{"formula": "calcium manganese plutonium oxide (Ca2MnPuO6)", "sg": "R-3", "xc": "r2SCAN+U shifted to the HSE06 gap", "refractive index extrapolated to infinite wavelength": 2.55, "high-frequency relative permittivity": 6.51, "index of refraction at 589 nm": 3.19, "optical anisotropy Δn in the long-wavelength limit": 0.069, "589 nm birefringence": 0.178, "photon energy hν at the 1 per micron onset of direct absorption [eV]": 2.37}